Computed values

crystal; space group; system; theory; remark; result
hafnon (hafnium silicate); -; La–La complex (La_Hf–La_Hf), charge 0, spin 1, about C1 symmetry, nucleus: La with 8 O at 2.27 to 2.52 Å, part of the defect, 6.05 Å from the atom with the most spin; HSE06 hybrid DFT; "the defect's images may have set the spin's place; the isotropic part lacks core polarization"; "lanthanum-139 principal hyperfine constant closest to zero 34.9 MHz; principal ¹³⁹La hyperfine coupling of second-largest magnitude -51.7 MHz; largest-magnitude principal value of the ¹³⁹La hyperfine tensor -55.2 MHz"
vanadium aluminum carbide (V2AlC); P63/mmc; N interstitial (N_i), most stable site, N next to 3 Al and 2 V, N taken from N2 gas; PBEsol on rescaled r²SCAN geometries; not checked against measurements; "E_sol (no ZPE) -0.82 eV; solution energy E_sol with r²SCAN ZPE -0.78 eV"
HfB2; P6/mmm; Fe migration by the vacancy mechanism, on Hf's site, paired with a vacancy of Hf; RPBE on r²SCAN geometries; "not checked against measurements; may not be converged with the cell's size"; binding energy of the solute–vacancy pair (positive values mean binding) -0.05 eV
hydroxylated α-Al2O3(0001) surface with 15.3 bridging OH groups per nm²; -; "surface O atom (bonded to 2 Al, and to W of the adsorbate; level with the adsorbate-free surface's top heavy atom) beside the adsorbed product of the step O-H* + O-WCl4* → (O)2WCl3* + HCl (earlier: WCl5 binds at O-H and loses Cl as HCl), coverage 0.73 per nm²"; r²SCAN ΔSCF on r²SCAN+rVV10 geometries; "its lab check passed, but had no case like this; the product may have lower forms"; "O 1s BE (vs. E_vac of the adsorbate-free surface, one-point calibration to experiment) 534.29 eV; EB(O 1s) − EB(substrate O 1s) 0.05 eV; initial-state component of the O 1s binding energy shift with respect to the substrate line 0.63 eV; final-state (screening) contribution to the O 1s binding energy shift from the substrate line -0.58 eV"
non-crystalline Si2N2O; -; reaction Si-N + CH3OH → Si-OCH3 + H-N of one molecule with one Si-N bond, at one 1.75 Å bond picked as typical, with the attacked Si bonded to 1 O and 3 N, and the leaving N to 3 Si at angles of 87° and 134° to the bond; r²SCAN+rVV10; "barely checked against measurements; a learned potential made the glass; other bonds change too; probably about 0.2 eV too low, to judge by coupled cluster on molecules; includes the molecule's move from another atom, where it may react more easily; the attacked bond doesn't fully break"; barrier height from the molecule's lowest-energy configuration adjacent to the bond 3.52 eV
the aqueous cleavage of the Si-Si bond of Si(OH)3-SiH(SiH3)2 (a cluster model of silicon) by HF; -; 3 further explicit waters, etchant at 1 mol/L, associative path; ωB97M-V/SMD//B3LYP-D4; "this method missed its lab check; in ωB97M-V/SMD it lies below a neighboring minimum, so is no barrier from that side"; G(TS3, H transfer) − G(isolated reactants) at 25 °C 33.9 kJ mol⁻¹
N dangling bond (backed by three Ga) with added OH near the interface of Si3N4 on the polar faces of GaN; -; 1.0 Å into the GaN from interface 2, the N face, (000-1), of GaN against Si3N4; r2SCAN meta-GGA; "one site in one model; one charge is only metastable; the glass itself may hold the carrier; a lower structure may be missing; a nearby site is lower; a lower state of another sort isn't counted; its depth differs with its charge; the same calculation in HSE06 missed its lab check"; Et − Ev (+1/0), GaN -0.09 eV
perovskite-type NaTaO3; -; (110) film at -2% biaxial strain, space group Pnma, pseudocubic axes a ≤ b; PBEsol on r²SCAN+rVV10 geometries; this method missed its lab check; "clamped-ion permittivity ε∞,a 5.28; ε∞ (E ∥ b) 5.28; optical dielectric constant along the c axis 5.24"
the aqueous cleavage of the Si-O bond of Si(OSiH3)3-OH (a cluster model of SiO2) by F⁻ with NH4⁺; -; 3 further explicit waters, etchant at 1 mol/L, its parts already together, associative path; r²SCAN-D4/SMD//B3LYP-D4; "this method missed its lab check; the change with temperature is unreliable"; base-10 logarithm of the per-bond Eyring rate in s⁻¹ at 80 °C and a pre-associated etchant concentration of 1 mol L⁻¹ 2.6
the gas-phase dissociative ionization e⁻ + AlH(SMe) → AlH + SMe⁺ (rearranged) + 2 e⁻; -; -; PBE0-D3(BJ)//ωB97X-D3(BJ); not checked against measurements; thermodynamic threshold energy at 0 K 10.52 eV
amorphous InGaO_x (In/Ga = 2/1); -; "O atom (bonded to 2 In and 2 Ga; 2.65 Å from the defect) at interstitial H (charge -1; as H on metal; nearest metals In at 1.8 Å, Ga at 2.5 Å, Ga at 2.8 Å, Ga at 2.9 Å and Ga at 3.0 Å)"; HSE06 on r²SCAN geometries; "such values missed their lab check; a learned potential made the glass; usually not the lowest form at this charge; includes a lasting rearrangement of the glass"; C_Q(¹⁷O) -3.86 MHz
fluorinated (-111) facet of m-ZrO2 carrying 18.0 F per square nanometre; -; "reaction Zr* + 4 F* + Hacac(g) → Zr vacancy + ZrF3(acac)(g) + HF(g) at a top Zr atom (originally bonded to 6 F; already out on the surface, 6.4 Å from its lattice site), in a rebuilt form of the surface, 1.33 nm² cell"; rev-vdW-DF2//r²SCAN+rVV10; "r2SCAN+rVV10 missed its lab check on which materials etch; the surface has many rebuilt forms, and lower ones may exist; the surface is metastable, as it has a lower form"; overall energy of reaction per atom etched 1.89 eV
aqueous conversion of [RuO(SO4)(H2O)4] (octahedral, triplet, ligand bound by 1 sulfuryl O) to [RuO(SO4)(H2O)3] (octahedral, triplet, ligand bound by 2 sulfuryl O); -; "balanced by liquid water; ligand, in any protonation state: sulfate"; LC-ωPBE-D3(BJ)/SMD//B3LYP-D4 with no outer waters; not checked against measurements; standard Gibbs energy change at 25 °C 9.6 kJ mol⁻¹
Al6Re; Cmcm; 0.2 at.% excess Al; r²SCAN + dilute-defect thermodynamics; "this method missed its lab check on diffusion in compounds; a lower path may exist; may depend on the cell's size"; Q_eff for c-axis diffusion via divacancies at 300 °C, E_f + Em 3.93 eV
amorphous phase of In-Ga-Zn-O with 1:3:6 cation stoichiometry; -; "O atom (bonded to 1 In, 1 Ga and 1 Zn; 3.98 Å from the defect) at an O vacancy with one H 2.9 Å away (charge -1; as H on metal; the missing O was bonded to 1 Ga and 2 Zn; the metals nearest to the vacant site are Ga at 1.5 Å, Zn at 1.7 Å, Zn at 1.8 Å, Zn at 2.7 Å and Ga at 3.3 Å)"; HSE06 on r²SCAN geometries; "such values missed their lab check; a learned potential made the glass; metals trap two of the electrons, and in HSE06 such forms are almost never as stable as charge +1"; C_Q(¹⁷O) 5.56 MHz
gaseous LaEt2(OH); -; name: diethyl(hydroxo)lanthanum; binary-encounter-Bethe (BEB) theory on G0W0 levels//ωB97X-D3(BJ); not checked against measurements; "electron-impact total ionization cross section (TICS) at 50 eV 20.9 Å²; electron-impact total ionization cross section (TICS) at 70 eV 21.8 Å²; electron-impact total ionization cross section (TICS) at 100 eV 20.9 Å²; electron-impact total ionization cross section (TICS) at 200 eV 16.3 Å²; electron-impact total ionization cross section (TICS) at 500 eV 9.42 Å²; electron-impact total ionization cross section (TICS) at 1000 eV 5.68 Å²"
excess Ti atom in non-crystalline SiO2; -; Fermi level at mid-gap; DD-PBE0 on r²SCAN geometries; "not checked against measurements; a learned potential made the glass"; most stable charge state 2 e
amorphous InGaO_x (In/Ga = 1/5); -; "O atom (bonded to 3 Ga; 3.88 Å from the defect) at an O vacancy (charge 0; the missing O was bonded to 3 Ga; nearest metals Ga at 1.4 Å, Ga at 1.7 Å, Ga at 2.8 Å, Ga at 3.1 Å and Ga at 3.3 Å)"; r2SCAN meta-GGA; "such values missed their lab check; a learned potential made the glass; includes a lasting rearrangement of the glass"; "C_Q(¹⁷O) 6.15 MHz; electric field gradient asymmetry parameter 0.34"
aqueous conversion of [Mo(C2H5O7P2)(OH)(H2O)3]⁻ (octahedral, quartet, ligand bound by 2 phosphoryl O, protonated at alcohol O and phosphoryl O) to [Mo(C2H4O7P2)(H2O)3]⁻ (octahedral, quartet, ligand bound by 1 alcohol O and 2 phosphoryl O, protonated at phosphoryl O); -; "balanced by liquid water; ligand, in any protonation state: 1-hydroxyethane-1,1-diphosphonate"; r²SCAN-D4/SMD//B3LYP-D4 with no outer waters; not checked against measurements; standard Gibbs energy change at 25 °C 10.1 kJ mol⁻¹
tetragonal rutile tin dioxide; -; Fe on the Sn site (Fe_Sn), charge -1, 5 unpaired electrons, no free-carrier scattering, 1e20 defects/cm³; r²SCAN + T-matrix and Boltzmann transport; "this method missed its lab check on dopants that give free carriers; the defect's scattering is probably a little low; leaves out scattering by the defect's spin or reorientation"; "phonon thermal conductivity normal to the c-axis at 300 K 37.7 W/(m K); phonon thermal conductivity parallel to the c-axis at T = 300 K 54.5 W/(m K)"
wurtzite-structure ZnO containing 16.7 at.% sodium and 16.7 at.% yttrium relative to total cations; -; stress-free, one quasi-random Zn32Na8Y8O48 cell; r²SCAN+rVV10; "not checked against measurements; functionals disagree widely"; kt^2 14.4 %
amorphous GaZnO_x (Ga/Zn = 1/1); -; Ga atom (bonded to 4 O at 1.81 to 1.91 Å), defect-free, quenched sample 7; r²SCAN with semicore states; "such values missed their lab check; a learned potential made the glass"; ⁷¹Ga NMR quadrupolar coupling parameter C_Q 17.5 MHz
amorphous phase of In-Ga-Zn-O with 5:1:6 cation stoichiometry; -; "O atom (neighbours Zn at 1.88 Å (which has 4 O), Zn at 1.95 Å (4 O), In at 2.14 Å (4 O); 2.34 Å from the defect) at an O vacancy with one H 2.6 Å away (charge -1; as H on metal; the missing O was bonded to 2 In and 2 Zn; the metals nearest to the vacant site are In at 1.6 Å, In at 1.9 Å, Zn at 2.6 Å, Zn at 2.7 Å and Zn at 2.9 Å)"; LAK ΔSCF on r²SCAN geometries; "not checked against measurements; a learned potential made the glass; it may ionize in a larger cell; metals trap two of the electrons, and in HSE06 such forms are almost never as stable as charge +1; without the cell's charged background, about 0.2 eV higher per unit of positive charge"; ΔBE(O 1s) relative to the O mean in the defect-free film -0.77 eV
otherwise Cl-covered Ge(001)-2×1; -; "reaction C2H2(g) → C2H2* (addition to dangling bonds; one C atom bonds to each site) at the two atoms of one dimer (bare Ge and bare Ge), 2.56 nm² cell"; transition-state theory on r²SCAN+rVV10; this method missed its lab check on barriers; "common logarithm of the rate constant in s⁻¹ for the adsorbed reactant to cross the barrier at 300 °C 10.1; common logarithm of the rate constant in s⁻¹ for the adsorbed reactant to cross the barrier at 400 °C 10.4; common logarithm of the rate constant in s⁻¹ for the adsorbed reactant to cross the barrier at 500 °C 10.6"